DFT results

free-standing (100) slab of monoclinic (P21/c) ZrO2 with 6 cation layers, with 2 HCl taken up on each face per 28 Å² cell | LDA on r²SCAN+rVV10 geometries (remark: not checked against measurements) | surface energy (mean of both faces, relative to the crystal and free HCl at 0 K): -0.46 J/m² | energy relative to the bulk monoclinic (P21/c) phase and free HCl at 0 K: -131.5 meV per cation | energy change from the bare film (per HCl taken up, negative if favorable): -1.966 eV
free-standing (-101) slab of monoclinic (P21/c) HfO2 with 6 cation layers, bare | PBEsol on r²SCAN+rVV10 geometries (remark: not checked against measurements) | surface energy (mean of both faces): 1.44 J/m² | energy relative to the bulk monoclinic (P21/c) phase: 520.2 meV per cation | magnitude of the difference between its faces' vacuum levels: 0.00 eV
a free-standing (010) film of 4 cation layers cut from polar orthorhombic (Pca21) Hf0.5Zr0.5O2, polar axis c, Hf and Zr in alternate planes, bare | r²SCAN on r²SCAN+rVV10 geometries (remark: not checked against measurements) | surface energy (mean of both faces): 1.94 J/m² | energy relative to the bulk monoclinic (P21/c) phase: 860.4 meV per cation | energy of the crystal that it was cut from relative to the bulk monoclinic (P21/c) phase: 54.6 meV per cation | magnitude of the difference between its faces' vacuum levels: 0.00 eV